DFT results

crystal; space group; case; functional; result
CSi2; P3m1; -; DFT (PBEsol); D(E) averaged from about 0.4 eV below to about 0.4 eV above E_F 0.304 states/eV per atom
In3Al3N4Sb2; P3m1; -; PBE+D3(BJ); D(E) averaged from about 0.4 eV below to about 0.4 eV above E_F 0.205 states/eV per atom
Ni2CoRuSi8; P2/m; at 7.5 GPa; revPBE; D(E) averaged from about 0.4 eV below to about 0.4 eV above E_F 0.265 states/eV per atom
copper(II) aluminate spinel; -; -; DFT (PBEsol); "D(E) averaged from about 0.4 eV below to about 0.4 eV above E_F 0.480 states/eV per atom; spin polarization near the Fermi level -72.12 %; max. atomic spin moment m_s 0.628 Bohr magnetons"
Mn5Si3; P63/mcm; -; DFT (PBEsol); D(E) averaged from about 0.4 eV below to about 0.4 eV above E_F 1.169 states/eV per atom
Mo5WN6; C2/m; -; DFT (PBE); D(E) averaged from about 0.4 eV below to about 0.4 eV above E_F 0.456 states/eV per atom
pyrite-type palladium diselenide; -; -; revTPSS; D(E) averaged from about 0.4 eV below to about 0.4 eV above E_F 0.571 states/eV per atom
W2MoReSe8; Pm; -; DFT-LDA; D(E) averaged from about 0.4 eV below to about 0.4 eV above E_F 0.320 states/eV per atom